compound, system, method, remark, result
Al(C2H5)Cp adsorbed on Al-terminated NiAl(100), -, rev-vdW-DF2, "an adsorbate's ring lies on the surface, and has nearly left its metal", minimum Al-Al bond length between adsorbate and surface 2.77 angstrom; shortest C–Al bond length between adsorbate and surface 2.03 angstrom; maximum Al–C bond distance in the adsorbate 2.03 angstrom; longest C–C bond in the adsorbed species 1.56 angstrom
Al(CH3)2Cl adsorbed on Al-terminated Al3Ta(110) precovered with 17.2 Al per nm², 1.4 nm² cell, rev-vdW-DF2, -, minimum Al-Al bond length between adsorbate and surface 2.71 angstrom; shortest Cl–Al bond length between adsorbate and surface 2.39 angstrom; Al-C bond length of the adsorbed species 1.97 angstrom; Al-Cl bond length of the adsorbed species 2.34 angstrom